{"compound": "bare (111)-oriented aluminum surface", "system": "P atom (bonded to 3 H, and to Al of the surface) of intact adsorbed PH3, adsorption density 0.91 nm⁻²", "method": "r2SCAN+rVV10", "bond length d(P-H) [Å]": 1.41, "bond length between adsorbate P and surface Al [Å]": 2.52, "vertical distance above the highest heavy atom of the adsorbate-free surface [Å]": 2.7}
{"compound": "2H-tungsten(IV) selenide", "space_group": "#194", "system": "phosphorus–hydrogen complex (P_Se–H_i), 2H structure, cell fixed at measured values, net charge 0, local symmetry C_3v", "method": "HSE06", "bond length r(P–H) in the defect centre [Å]": 1.406}